H_i point defect near the interface of a-Al2O3 on a-In3GaZn2O8, 2.5 Å into the amorphous In3GaZn2O8 from interface 1, bonded to 1 O at charge +1, bonded to 1 O at charge -1; HISS (remark: one site in one model; one charge is only metastable; the glass itself may hold the carrier; the H stays a proton, with its electrons on the stack's own atoms; the same calculation in HSE06 missed its lab check); (+1/-1) charge transition level above the a-In3GaZn2O8 VBM: 3.64 eV
substitutional nitrogen (N_O) near the interface in an amorphous HfO2-on-In3GaZn2O8 stack, both layers amorphous, 6.4 Å into the amorphous In3GaZn2O8 from interface 1; HISS (remark: one site in one model; a metastable level in HSE06; includes a wider rearrangement of the stack; the same calculation in HSE06 missed its lab check); (+1/0) charge transition level above the a-In3GaZn2O8 VBM: 1.91 eV